Simulation summary

| crystal | symmetry | case | functional | result |
|---|---|---|---|---|
| Pb3CdSe2Te2 | R-3m | +0.75% biaxial strain in the (11-20) plane | HSE06 | theoretical electronic band gap 1.0 eV |
| TaZnCd2In3 | C2/m | - | MACE-MPA-0 (machine-learned potential) | lowest zone-centre optic mode frequency (negative when imaginary) 24.67 cm-1 |
| AgScInAl | Pmmm | uniaxially strained by -1.5% along [010] | rSCAN | electronic density of states near the Fermi level (within about 0.2 eV) 0.497 states/eV per atom; mean Fermi velocity ⟨v$_F$⟩ 6.480 10⁵ m/s |
| HfFePd6 | P4/mmm | -0.8% biaxial strain in the (001) plane | LDA | average volume per atom 14 Å³ per atom |
| calcite-type gallium borate | - | keeping the IrBO$_3$ lattice | HSE06 | E$_{onset}$ (α = 10 μm⁻¹) 7.259 eV; power reflection coefficient at 589 nm 7.794 %; n(589 nm) 1.775; 589 nm extinction coefficient 0.000; n(193 nm) 2.044; 193 nm extinction coefficient 0.071 |
| Mg$_4$ZnSSe$_4$ | P1 | uniaxially strained by -2% along [001] | r²SCAN | theoretical electronic band gap 3.1 eV |
| Li$_2$Al$_2$SeS$_3$ | P1 | P1 chemical order, 58% hetero-pairs | optB88-vdW | theoretical electronic band gap 2.1 eV |
| MgAl2Ga | I-4m2 | on the lattice of MgIn2Ga | PBEsol | electronic density of states near the Fermi level (within about 0.2 eV) 0.432 states/eV per atom; mean Fermi velocity ⟨v$_F$⟩ 11.58 10⁵ m/s |